Calculations on Ti<sub>4</sub>HCl in #10 with PET-OMat-S (machine-learned potential) yield a lowest optical-branch frequency at the BZ center (negative for an imaginary mode) of -378.2 cm^-1.

Calculations on Hf<sub>2</sub>ZrSe<sub>5</sub>Te in #8 with PBE+D3(BJ) (remark: doubtful) yield a density of states within about 0.2 eV of the Fermi energy of 0.117 states/eV per atom.

Calculations on TiWC in #156 (external pressure of 2.5 GPa) with PBEsol yield a lowest optical-branch frequency at the BZ center (negative for an imaginary mode) of 188.4 cm^-1.

Calculations on In<sub>4</sub>Se<sub>3</sub>S in #156 with rVV10 yield an electron effective mass of 0.07 m0.

With PBE, we obtain for SrFCl in #129 (at the lattice parameters of BaFCl) a mean nearest-neighbour (NN) spacing of 2.850 angstrom and a mean Sr-site bond distance (CN = 4) of 2.607 angstrom.

Calculations on InSc<sub>2</sub>N<sub>3</sub> in #156 (at the lattice parameters of InGa<sub>2</sub>N<sub>3</sub>) with mBJ (remark: doubtful) yield a hole eff. mass (directional harmonic avg.) of 0.825 m0.

With PBEsol, we obtain for Ir4NiSi10 in I4/m a mean atomic volume of 14.8 Å3/atom.

Calculations on WNb<sub>3</sub> in #123 with PET-OMat-S (machine-learned potential) yield a mean atomic volume of 17.6 Å3/atom.